Computed values

[rev-vdW-DF2 with HSE06 band edges] CdMg3Te4 (P-43m, No. 215), K_Cd defect, an ordered alloy, with the pure elements as reservoirs (remark: not converged with the cell's size; not checked against measurements): defect formation energy with E_F halfway between the VBM and CBM = 0.28 eV, favored charge state for the Fermi level at the gap center = -1 e
[HSE06] Al2SbAs (P-4m2), interstitial Mn, an ordered alloy, with the pure elements as reservoirs (remark: a lower state may be missing; a hybrid suits this metal reservoir poorly; not checked against measurements): defect formation energy with E_F halfway between the VBM and CBM = 0.74 eV, favored charge state for the Fermi level at the gap center = 2 e, formation energy in the +2 charge state with the Fermi level at the valence band maximum = -0.60 eV, formation energy in the +1 charge state with the Fermi level at the valence band maximum = 0.26 eV
[r2SCAN with HSE06 band edges] luzonite Ga3AlAs4 (P-43m), Ge on Ga's site, an ordered alloy, with the pure elements as reservoirs (remark: not checked against measurements): defect formation energy with E_F halfway between the VBM and CBM = 1.19 eV, favored charge state for the Fermi level at the gap center = 1 e
[r2SCAN with HSE06 band edges] zircon-type ZrSiO4, S_O defect, with the pure elements as reservoirs (remark: not checked against measurements): defect formation energy with E_F halfway between the VBM and CBM = 5.55 eV, favored charge state for the Fermi level at the gap center = 0.00 e